Relaxed structures from a DFT study of these cases:
- C on O's site with added H near the interface of amorphous HfO2 on amorphous InGaZnO4
- C on O's site near the interface of amorphous HfO2 on amorphous InGaZnO4

They can include metastable forms and reference structures, such as a clean host or a free molecule. Learned potentials proposed many of the starting structures, and made any amorphous part.

A periodic cell (CGa20Hf40In20O159Zn20, charge +3, net moment 1 μB), relaxed in r2SCAN:
260
Lattice="11 0 0 0 11 0 0 0 26.3517" pbc="T T T"
O 7.891 1.085 0.09
O 6.072 8.461 0.113
In 1.78 9.367 0.201
O 4.483 5.707 0.448
O 5.236 0.1 0.478
Ga 0.942 4.407 0.704
O 3.461 8.292 0.721
In 9.576 2.203 0.824
Zn 5.274 2.026 0.892
O 10.462 5.653 0.87
O 0.284 8.022 1.159
Zn 7.033 7.557 1.532
O 7.261 5.492 1.589
O 7.714 9.789 1.553
In 4.872 9.589 1.835
In 1.955 1.115 1.856
In 9.773 9.61 1.859
O 0.806 10.352 1.88
O 0.865 2.94 2.019
O 1.914 5.47 1.984
Zn 7.31 0.606 2.061
O 3.716 2.243 2.123
Ga 9.067 5.541 2.158
In 3.713 6.622 2.159
O 8.833 7.472 2.269
O 6.517 2.396 2.439
Zn 6.111 4.25 2.469
Ga 0.749 6.857 2.517
O 9.282 3.717 2.564
O 9.262 0.989 2.695
Zn 2.931 3.838 2.832
O 5.418 7.747 2.787
O 3.288 10.569 2.871
O 2.036 7.906 3.318
O 4.617 4.868 3.425
O 5.941 10.822 3.413
Ga 1.701 9.739 3.541
Zn 4.481 1.132 3.576
O 10.531 5.999 3.641
Zn 8.148 2.547 3.696
In 0.103 3.884 3.808
O 10.293 9.354 4.029
O 1.252 0.668 4.104
In 9.122 7.583 4.396
O 7.82 5.824 4.518
In 10.209 0.526 4.615
O 2.004 3.976 4.56
In 5.879 6.872 4.621
Ga 6.89 10.194 4.829
O 3.757 6.623 4.943
O 7.282 8.439 5.049
O 10.05 2.754 5.215
O 7.05 2.963 5.23
O 3.903 2 5.3
O 8.258 0.362 5.356
In 3.754 4.543 5.513
O 2.174 9.537 5.477
Ga 7.407 4.612 5.841
Ga 2.999 7.957 5.809
In 2.276 0.776 5.96
Zn 5.608 1.979 6.08
O 5.795 5.409 6.297
O 5.96 10.871 6.315
O 10.115 6.805 6.475
C 0.241 7.472 6.532
Zn 0.431 9.412 6.592
O 0.219 0.318 6.662
O 1.327 6.836 6.769
O 4.524 8.291 6.86
Ga 10.044 3.149 7
Ga 7.721 0.658 7.142
O 8.622 4.54 7.348
O 3.364 4.687 7.535
Ga 4.843 9.97 7.492
Zn 5.468 6.752 7.676
O 3.255 10.921 7.693
O 6.403 1.911 7.856
O 9.047 1.9 7.925
O 0.548 3.556 7.928
Ga 8.982 6.279 7.948
O 8.584 10.244 7.993
Zn 1.573 5.182 8.1
O 7.41 7.103 8.357
In 10.319 0.227 8.709
O 0.68 9.288 8.693
Zn 1.646 2.512 9.148
O 5.793 10.219 9.052
Zn 5.067 1.266 9.24
In 7.595 3.099 9.17
Ga 4.144 4.521 9.267
O 4.588 6.405 9.332
O 10.261 6.442 9.283
In 7.588 9.004 9.294
Ga 2.399 10.269 9.279
O 3.654 2.72 9.47
O 1.195 0.637 9.611
O 3.428 8.792 9.836
O 6.038 4.378 9.992
O 2.301 5.345 10.036
Ga 10.955 8.183 9.99
O 3.799 0.23 10.452
Ga 3.05 7.072 10.508
O 9.628 0.912 10.574
O 6.469 1.781 10.604
O 8.913 3.803 10.635
O 9.33 8.85 10.556
Ga 9.584 5.525 10.801
In 6.217 6.411 10.788
Ga 4.799 9.639 10.863
O 6.391 8.551 10.954
O 1.293 2.683 11.087
O 1.331 7.77 11.115
In 7.873 0.539 11.493
Zn 0.372 0.708 11.528
In 3.277 1.925 11.534
O 8.175 6.379 11.569
Ga 1.644 4.396 11.705
Zn 6.446 3.271 11.898
O 10.938 5.133 11.938
O 4.368 6.785 11.894
O 3.508 3.988 12.048
In 9.665 3.127 12.549
O 0.269 9.961 12.498
In 8.711 8.394 12.573
O 4.571 9.76 12.704
O 7.766 2.116 12.965
Ga 4.281 5.329 12.99
Ga 1.066 8.32 12.96
O 6.074 4.661 13.126
O 7.796 10.341 13.11
O 2.729 1.069 13.314
O 10.773 1.574 13.263
O 10.438 7.479 13.421
O 2.029 6.66 13.458
O 1.269 3.943 13.631
Zn 5.747 8.583 13.552
Zn 7.746 5.768 13.792
O 7.281 7.598 13.791
O 9.372 4.578 14.021
Zn 10.416 10.697 14.015
Zn 3.354 10.344 14.109
Hf 0.236 5.697 14.178
Hf 1.481 2.14 14.49
O 1.925 8.907 14.636
Hf 7.416 0.914 14.721
O 4.209 5.517 14.81
O 5.654 2.256 15.102
Hf 3.012 7.19 15.276
O 4.75 8.269 15.253
O 9.039 10.867 15.358
O 0.721 0.329 15.506
Hf 5.633 4.23 15.453
O 8.454 2.334 15.746
O 7.33 5.163 15.688
O 1.639 5.713 15.835
O 6.092 10.817 15.78
O 2.912 2.641 15.866
O 0.131 2.807 15.938
O 10.18 6.004 15.93
O 3.357 10.739 16.033
Hf 9.19 4.251 16.242
Hf 10.042 1.17 16.576
Hf 4.522 1.26 16.56
Hf 1.353 9.767 16.732
Hf 5.849 9.014 16.804
O 7.537 8.049 16.932
O 2.43 7.914 17.114
O 10.831 8.28 17.112
O 5.378 4.291 17.37
Hf 1.788 3.373 17.507
Hf 0.601 6.43 17.455
O 10.903 4.353 17.662
O 10.536 10.627 17.822
O 5.086 7.399 17.891
O 5.876 1.478 18.046
O 8.312 4.631 17.991
Hf 9.071 8.771 18.138
Hf 6.78 6.119 18.175
O 9.374 2.012 18.292
O 3.491 2.279 18.276
O 2.289 10.303 18.353
O 5.131 9.927 18.534
O 8.005 10.428 18.548
O 2.135 5.17 18.551
O 1.051 2.011 18.694
Hf 3.569 8.517 19.024
Hf 5.24 3.218 19.168
O 8.148 7.206 19.204
Hf 9.867 3.807 19.331
O 10.619 6.14 19.332
Hf 9.707 0.451 19.637
Hf 6.348 0.268 19.747
Hf 2.589 0.865 19.702
O 5.877 5.307 19.723
O 1.695 7.792 19.678
O 10.017 8.938 19.974
O 6.878 2.518 20.162
O 4.594 1.295 20.384
Hf 1.425 5.785 20.38
O 0.542 0.191 20.625
O 8.682 4.815 20.57
O 3.023 9.941 20.615
O 0.467 4.053 20.738
O 4.305 7.618 20.659
O 9.723 2.225 20.761
O 4.186 3.852 20.793
O 8.148 0.189 20.917
Hf 9.304 6.737 20.917
Hf 0.83 9.141 21.041
O 2.307 2.013 21.402
O 6.017 9.953 21.45
Hf 4.72 5.739 21.585
Hf 7.557 3.568 21.722
O 0.213 7.052 21.756
Hf 0.414 2.251 21.867
O 7.93 7.871 21.852
O 2.597 5.954 21.991
Hf 4.214 9.246 22.245
Hf 4.161 2.358 22.318
O 6.562 5.24 22.291
Hf 7.927 9.816 22.394
O 2.118 8.713 22.609
O 10.102 9.58 22.581
O 4.06 0.243 22.843
O 6.2 2.436 22.878
O 9.019 5.715 22.887
O 5.118 7.436 23.099
O 8.751 2.944 23.238
O 4.202 4.314 23.207
Hf 1.588 6.981 23.446
O 0.651 0.845 23.467
O 0.46 3.425 23.515
Hf 7.307 6.77 23.544
O 8.557 0.164 24.031
O 7.307 8.797 24.131
O 3.315 2.151 24.311
Hf 9.772 4.443 24.312
Hf 10.441 10.448 24.365
O 3.964 9.289 24.539
O 6.162 0.325 24.57
Hf 7.357 2.014 24.553
O 0.148 6.057 24.604
O 3.002 6.36 24.732
Hf 4.169 0.262 24.853
O 5.934 5.884 24.854
O 0.656 8.663 24.894
Hf 1.258 2.107 24.995
Hf 4.068 4.372 25.168
O 8.527 6.4 25.294
Hf 4.626 7.451 25.289
O 8.342 3.599 25.615
O 5.659 3.1 25.694
Hf 7.321 10.053 25.791
O 10.847 0.85 25.946
O 10.828 3.393 25.922
Hf 10.215 7.309 25.874
O 9.36 9.293 25.924
O 2.333 3.724 26.028
O 2.431 0.417 26.124
Zn 7.015 4.922 26.109

A periodic cell (CGa20Hf40In20O159Zn20, charge +2), relaxed in r2SCAN:
260
Lattice="11 0 0 0 11 0 0 0 26.3517" pbc="T T T"
O 7.909 1.064 0.085
O 6.073 8.419 0.097
In 1.726 9.359 0.235
O 4.425 5.709 0.407
O 5.244 0.143 0.456
O 3.453 8.318 0.639
Ga 0.875 4.372 0.693
O 10.353 5.585 0.808
In 9.601 2.135 0.896
Zn 5.276 2.078 0.988
O 0.186 7.972 1.172
O 7.633 9.753 1.545
O 7.24 5.476 1.592
Zn 7.022 7.529 1.594
In 4.942 9.61 1.792
In 1.933 1.13 1.868
O 1.863 5.431 1.943
In 9.705 9.511 1.946
O 0.791 10.301 1.906
O 0.727 2.875 1.951
Zn 7.31 0.615 2.081
In 3.644 6.66 2.084
O 3.689 2.281 2.169
Ga 9.034 5.474 2.183
O 6.569 2.451 2.446
O 8.79 7.449 2.444
Ga 0.698 6.814 2.531
O 9.335 0.719 2.557
O 9.19 3.599 2.646
O 5.339 7.77 2.739
O 3.328 10.605 2.715
Zn 3.014 3.899 2.883
Zn 6.257 4.337 2.873
O 2.042 7.891 3.162
O 5.908 10.862 3.422
O 4.561 5.033 3.504
Ga 1.858 9.744 3.45
O 10.5 5.847 3.568
Zn 4.398 1.109 3.664
In 0.103 3.794 3.791
Zn 8.035 2.482 3.905
O 1.272 0.747 4.035
O 10.272 9.217 4.182
O 7.438 5.71 4.351
In 10.217 0.507 4.499
O 2.004 4.04 4.539
In 5.697 6.997 4.63
In 8.99 7.379 4.626
Ga 6.858 10.292 4.877
O 7.167 8.509 5.002
O 3.606 6.849 5.109
O 8.171 0.662 5.152
O 10.145 2.628 5.204
O 6.704 3.096 5.189
O 2.316 9.69 5.287
O 3.796 1.889 5.356
In 3.598 4.791 5.607
Ga 7.128 4.698 5.891
Zn 0.282 9.091 5.858
In 2.114 0.806 6.06
Ga 3.147 8.276 6.054
Zn 5.412 2.087 6.264
O 5.999 0.081 6.353
O 5.582 5.594 6.372
O 0.071 10.904 6.384
Ga 9.685 5.96 6.82
O 4.729 8.559 6.918
Ga 7.769 0.921 7.049
Ga 10.597 2.945 6.979
O 1.464 7.976 6.97
O 0.017 4.694 7.259
O 8.31 4.758 7.282
O 1.054 1.956 7.622
O 3.223 4.48 7.622
Ga 4.992 10.219 7.643
O 8.491 10.32 7.624
Zn 5.676 7.03 7.71
O 3.269 10.905 7.739
C 0.883 7.157 7.812
O 9.244 1.998 7.888
O 6.551 2.17 7.871
O 10.637 7.363 7.929
In 10.341 0.155 8.329
Zn 1.641 5.388 8.275
O 7.286 7.323 8.705
In 7.874 3.566 9.021
O 0.766 9.739 9.049
Zn 2.03 2.414 9.179
Ga 4.263 4.618 9.222
O 4.521 6.573 9.231
O 5.959 10.496 9.169
In 7.822 9.226 9.286
Ga 2.519 10.239 9.305
Zn 5.668 1.559 9.552
O 3.931 2.788 9.649
O 6.099 4.544 9.804
O 3.75 9.076 10.017
O 2.527 5.412 10.124
O 9.484 4.263 10.175
O 9.43 10.463 10.174
O 2.172 0.69 10.339
In 6.357 6.589 10.511
Ga 3.251 7.251 10.529
O 7.476 2.147 10.579
O 9.639 7.804 10.57
Ga 0.025 9.015 10.582
Ga 9.681 5.971 10.813
O 1.119 2.971 10.891
Ga 5.132 9.944 11.048
O 1.563 7.879 11.102
O 6.669 8.773 11.104
O 5.094 0.825 11.281
In 3.411 1.955 11.623
Ga 1.763 4.562 11.594
In 8.354 0.569 11.672
Zn 0.818 0.692 11.723
O 8.038 6.083 11.712
O 0.104 5.402 11.929
O 4.593 6.743 11.912
Zn 6.556 2.916 12.086
In 10.21 3.394 12.114
O 3.359 3.941 12.333
O 0.375 9.806 12.275
O 10.159 1.378 12.479
In 8.53 8.048 12.603
O 4.423 9.599 12.759
Ga 4.409 5.258 12.982
Ga 1.15 8.133 12.952
O 8.513 10.015 12.991
O 2.229 1.074 13.127
O 7.114 1.429 13.191
O 6.021 4.296 13.246
O 2.078 6.505 13.479
O 10.463 7.445 13.491
Zn 5.477 8.213 13.468
O 0.913 3.651 13.664
Zn 7.641 5.538 13.696
Zn 10.142 10.418 13.783
O 9.34 4.469 13.859
O 7.072 7.382 13.878
Zn 3.163 10.355 13.922
Hf 0.197 5.603 14.18
O 1.873 8.822 14.609
Hf 1.239 1.933 14.737
O 4.244 5.497 14.828
Hf 6.806 0.952 15.056
O 0.11 0.083 15.24
Hf 2.962 7.135 15.311
O 4.662 8.197 15.299
O 5.088 2.213 15.362
Hf 5.575 4.158 15.52
O 2.623 0.183 15.583
O 8.264 10.737 15.632
O 10.5 2.514 15.687
O 7.284 5.108 15.668
O 7.894 2.378 15.904
O 1.585 5.699 15.859
O 10.097 5.904 15.891
O 5.385 10.717 15.933
O 2.458 2.689 16.097
Hf 9.082 4.118 16.124
Hf 9.54 0.934 16.539
Hf 1.264 9.851 16.651
Hf 4.055 1.113 16.785
Hf 5.813 8.881 16.818
O 7.49 7.887 16.984
O 2.326 8.034 17.11
O 10.702 8.284 17.068
O 5.389 4.331 17.449
Hf 0.459 6.431 17.397
O 10.915 4.227 17.556
Hf 1.81 3.497 17.826
O 10.688 10.734 17.769
O 8.334 4.585 17.949
O 4.999 7.321 17.861
O 2.592 10.67 18.031
O 5.719 1.388 18.065
Hf 6.782 6.035 18.15
Hf 9.003 8.687 18.175
O 9.287 1.932 18.296
O 3.445 2.362 18.436
O 8.063 10.436 18.454
O 2.114 5.356 18.587
O 5.205 9.773 18.615
O 0.983 2.162 18.991
Hf 3.559 8.472 19.034
Hf 5.282 3.195 19.205
Hf 9.85 3.698 19.255
O 10.55 6.171 19.256
O 8.101 7.174 19.267
Hf 9.737 0.399 19.647
Hf 6.314 0.222 19.743
O 5.882 5.301 19.748
O 1.628 7.891 19.688
Hf 2.561 0.87 19.812
O 10.006 9.097 19.917
O 6.891 2.474 20.18
O 4.591 1.252 20.439
Hf 1.349 5.898 20.401
O 8.65 4.716 20.488
O 3.003 9.941 20.538
O 0.596 0.178 20.625
O 4.255 7.573 20.64
O 0.396 4.149 20.73
O 9.71 2.187 20.769
O 4.208 3.818 20.807
O 8.131 0.122 20.873
Hf 9.243 6.594 20.928
Hf 0.757 9.162 21.096
O 2.311 2.057 21.479
O 6.004 9.913 21.465
Hf 4.706 5.704 21.589
O 0.134 7.068 21.741
Hf 7.594 3.53 21.756
Hf 0.404 2.334 21.867
O 7.98 7.829 21.874
O 2.55 5.949 21.986
O 6.549 5.202 22.283
Hf 4.198 9.235 22.259
Hf 4.177 2.346 22.354
Hf 7.918 9.781 22.395
O 2.108 8.703 22.596
O 10.112 9.577 22.565
O 4.028 0.228 22.847
O 8.968 5.58 22.829
O 6.212 2.434 22.896
O 5.106 7.404 23.066
O 4.178 4.311 23.21
O 8.78 2.874 23.267
O 0.599 0.864 23.436
O 0.461 3.456 23.519
Hf 7.279 6.728 23.549
Hf 1.569 6.974 23.465
O 8.544 0.121 24.021
O 7.266 8.77 24.111
O 3.321 2.142 24.33
Hf 9.723 4.427 24.36
Hf 10.424 10.444 24.378
O 4.001 9.278 24.487
O 6.158 0.311 24.553
Hf 7.36 1.994 24.582
O 0.121 6.042 24.581
O 2.978 6.359 24.708
Hf 4.166 0.25 24.876
O 5.919 5.865 24.857
O 0.642 8.646 24.894
Hf 1.237 2.077 24.982
Hf 4.018 4.351 25.174
O 8.529 6.386 25.21
Hf 4.621 7.441 25.279
O 8.264 3.619 25.599
O 5.609 3.096 25.723
Hf 7.309 10.028 25.786
O 10.86 0.79 25.93
O 10.768 3.321 25.901
Hf 10.182 7.293 25.852
O 9.326 9.261 25.913
O 2.269 3.715 26.005
O 2.417 0.404 26.117
Zn 6.856 4.821 26.192

A periodic cell (CGa20Hf40In20O159Zn20, charge -1, net moment 1 μB), relaxed in r2SCAN:
260
Lattice="11 0 0 0 11 0 0 0 26.3517" pbc="T T T"
O 7.823 1.016 0.025
O 6.068 8.369 0.098
In 1.793 9.33 0.184
O 4.482 5.669 0.386
O 5.156 0.067 0.45
Ga 0.959 4.392 0.736
O 3.447 8.207 0.736
In 9.404 2.242 0.835
O 10.461 5.652 0.899
Zn 5.251 2.028 1.007
O 0.327 8.01 1.068
O 7.61 9.772 1.524
O 7.248 5.505 1.702
Zn 7.078 7.635 1.686
In 4.803 9.569 1.836
In 9.703 9.653 1.82
O 0.75 10.38 1.75
In 1.926 1.087 1.855
O 1.96 5.489 1.963
Zn 7.261 0.597 2.064
O 1.014 3.013 2.114
O 3.707 2.134 2.219
In 3.831 6.495 2.195
O 6.707 2.457 2.284
Ga 9.049 5.552 2.268
O 8.93 7.525 2.283
Ga 0.672 6.78 2.386
O 9.264 0.878 2.549
O 9.269 3.664 2.618
O 5.422 7.787 2.82
Zn 6.297 4.249 2.887
O 3.143 10.435 2.853
Zn 2.87 3.714 2.993
O 4.522 4.741 3.335
O 1.798 7.925 3.316
O 5.832 10.873 3.373
O 10.525 5.888 3.556
Ga 1.409 9.814 3.561
Zn 4.199 0.899 3.74
Zn 8.11 2.532 3.855
In 0.122 3.879 3.855
O 10.383 9.49 3.859
O 1.204 0.754 4.087
In 10.142 0.532 4.544
O 7.726 6.069 4.468
In 9.308 7.611 4.574
O 1.993 4.163 4.816
O 3.748 6.747 4.786
Ga 6.876 10.456 4.812
In 5.857 7.432 4.872
O 7.495 8.779 4.899
O 6.721 3.409 4.995
Ga 2.275 7.696 5.127
O 8.13 0.822 5.193
O 10.126 2.705 5.214
O 3.703 1.773 5.368
In 4.051 4.735 5.453
O 1.897 9.46 5.458
Ga 7.36 4.928 5.861
O 0.983 6.684 6.008
In 2.006 0.685 6.13
Zn 5.399 2.203 6.064
O 5.962 0.147 6.277
O 5.754 5.747 6.298
C 10.643 7.296 6.34
O 10.867 10.989 6.491
O 4.97 8.484 6.559
Zn 0.121 9.125 6.67
Zn 1.63 4.947 6.769
Ga 10.498 2.932 7.008
Ga 7.669 0.968 7.107
O 8.356 4.909 7.414
Ga 4.864 10.092 7.37
O 3.362 4.537 7.451
O 0.002 4.548 7.639
Ga 9.869 6.057 7.632
O 0.973 1.932 7.673
O 6.401 2.27 7.7
O 3.152 10.737 7.685
O 9.081 2.119 7.847
Zn 5.426 7.044 7.753
O 8.447 10.535 7.996
In 10.335 0.384 8.544
O 7.126 7.278 8.701
O 0.619 9.515 8.792
In 7.686 3.528 8.925
O 5.703 10.416 8.976
Ga 2.385 10.048 9.242
Zn 1.908 2.326 9.267
Ga 4.012 4.595 9.277
O 4.41 6.483 9.261
In 7.5 9.2 9.252
Zn 5.411 1.397 9.402
O 10.182 6.657 9.408
O 3.84 2.713 9.572
O 6.007 4.503 10.046
Ga 10.863 8.316 10.037
O 3.584 8.901 10.024
O 2.097 0.479 10.304
O 7.084 1.981 10.263
O 2.517 5.328 10.386
O 10.026 0.955 10.491
In 6.285 6.593 10.541
Ga 3.103 7.122 10.608
O 9.252 9.066 10.58
O 8.88 3.972 10.665
Ga 9.577 5.675 10.839
O 1.291 2.732 11.08
O 1.339 7.891 11.084
O 6.455 8.79 11.108
Ga 4.869 9.822 11.106
O 5.029 0.641 11.282
In 8.181 0.653 11.355
Zn 0.611 0.616 11.616
In 3.378 1.812 11.6
Zn 6.766 3.398 11.69
O 8.126 6.449 11.66
Ga 1.706 4.375 11.789
O 4.557 6.742 11.937
O 10.938 5.16 11.963
O 3.478 3.78 12.396
In 9.816 3.208 12.47
In 8.529 8.453 12.523
O 0.249 9.95 12.597
O 4.186 9.392 12.787
O 7.865 2.159 12.904
Ga 4.466 5.186 12.887
Ga 1.005 8.315 12.962
O 8.071 10.511 13.051
O 6.204 4.538 13.196
O 2.587 0.962 13.335
O 10.719 1.553 13.274
O 10.339 7.478 13.372
O 1.964 6.676 13.453
Zn 5.475 8.199 13.458
O 1.123 3.919 13.672
Zn 7.74 5.828 13.747
O 7.199 7.661 13.885
Zn 10.176 10.701 13.941
O 9.331 4.593 14.034
Hf 0.163 5.728 14.15
Zn 3.242 10.289 14.159
Hf 1.405 2.096 14.476
Hf 7.396 0.977 14.637
O 4.242 5.514 14.729
O 1.815 8.836 14.751
O 5.636 2.252 15.076
Hf 2.96 7.113 15.259
O 4.676 8.204 15.313
Hf 5.655 4.237 15.393
O 8.93 10.872 15.427
O 0.649 0.306 15.547
O 8.411 2.357 15.738
O 6.061 10.827 15.724
O 7.308 5.236 15.759
O 1.618 5.651 15.846
O 2.857 2.592 15.858
O 10.165 6.02 15.947
O 0.081 2.778 15.967
O 3.333 10.712 16.065
Hf 9.171 4.26 16.219
Hf 4.501 1.253 16.519
Hf 9.985 1.143 16.584
Hf 5.816 9.027 16.745
Hf 1.298 9.726 16.708
O 7.504 8.058 16.922
O 2.396 7.84 17.143
O 10.795 8.259 17.14
O 5.339 4.25 17.329
Hf 1.744 3.341 17.48
Hf 0.593 6.412 17.459
O 10.873 4.338 17.664
O 10.46 10.597 17.848
O 5.082 7.392 17.9
O 5.834 1.457 18.033
O 8.298 4.587 17.998
Hf 6.746 6.093 18.107
Hf 9.027 8.753 18.131
O 9.324 1.981 18.319
O 3.449 2.257 18.268
O 2.236 10.254 18.354
O 5.092 9.908 18.51
O 2.107 5.13 18.562
O 7.952 10.401 18.576
O 1.008 1.984 18.685
Hf 3.54 8.486 18.995
Hf 5.204 3.206 19.136
O 8.12 7.16 19.171
Hf 9.826 3.785 19.319
O 10.591 6.107 19.334
Hf 9.651 0.429 19.648
Hf 6.295 0.24 19.737
Hf 2.542 0.832 19.673
O 5.837 5.277 19.674
O 1.66 7.756 19.684
O 9.969 8.88 19.982
O 6.832 2.491 20.148
O 4.544 1.26 20.37
Hf 1.392 5.753 20.382
O 0.493 0.158 20.614
O 8.647 4.782 20.573
O 4.264 7.583 20.647
O 2.988 9.909 20.608
O 0.431 4.025 20.743
O 9.665 2.211 20.794
O 4.143 3.829 20.769
O 8.091 0.174 20.927
Hf 9.266 6.709 20.901
Hf 0.789 9.108 21.033
O 2.258 1.984 21.377
O 5.972 9.913 21.434
Hf 4.687 5.707 21.561
Hf 7.528 3.518 21.72
O 0.173 7.02 21.757
O 7.885 7.827 21.833
Hf 0.373 2.232 21.874
O 2.561 5.927 21.991
Hf 4.171 9.211 22.242
Hf 4.112 2.322 22.295
O 6.529 5.201 22.256
Hf 7.892 9.778 22.386
O 2.083 8.681 22.597
O 10.062 9.552 22.558
O 4.012 0.2 22.83
O 6.143 2.389 22.844
O 8.986 5.68 22.887
O 5.087 7.397 23.095
O 4.172 4.281 23.186
O 8.658 2.944 23.302
O 0.613 0.816 23.444
O 0.364 3.395 23.534
Hf 7.274 6.719 23.539
Hf 1.544 6.958 23.455
O 8.505 0.116 23.986
O 7.284 8.739 24.113
O 3.243 2.123 24.256
Hf 9.688 4.441 24.377
Hf 10.385 10.435 24.361
O 6.108 0.264 24.527
Hf 7.251 1.991 24.582
O 0.103 6.036 24.608
O 3.914 9.258 24.562
O 2.964 6.327 24.712
O 5.924 5.807 24.831
Hf 4.114 0.249 24.851
O 0.61 8.647 24.862
Hf 1.181 2.084 25.002
Hf 4.045 4.314 25.149
O 8.509 6.315 25.292
Hf 4.606 7.397 25.309
O 5.561 2.971 25.664
O 8.247 3.582 25.685
Hf 7.244 10.004 25.777
O 10.737 0.866 25.88
Hf 10.18 7.303 25.881
O 9.302 9.266 25.91
O 10.783 3.386 25.993
O 2.296 3.686 26
O 2.365 0.419 26.081
Zn 6.955 4.971 26.24
